{"compound": "fluorinated wurtzite ZnO(0001), with 5.6 bridging F per nm²", "system": "recoil ejection of O from the surface, PKA: O with 4 O–Zn bonds to the surface, depth from topmost atom: 1.69 Å, E_PKA = 8.959 eV, direction: outward normal, cell: 1.08 nm², temperature: 0 K, one trajectory", "method": "r2SCAN molecular dynamics", "spin moment inside the atomic spheres of the oxygen at 5.26 fs [μ_B]": 0.00, "spin moment inside the atomic spheres of the oxygen at 10.82 fs [μ_B]": 0.00, "spin moment inside the atomic spheres of the oxygen at 15.9 fs [μ_B]": 0.00, "spin moment inside the atomic spheres of the oxygen at 23.02 fs [μ_B]": 0.48, "spin moment inside the atomic spheres of the oxygen at 32.09 fs [μ_B]": 0.57, "spin moment inside the atomic spheres of the oxygen at 43.14 fs [μ_B]": 1.25}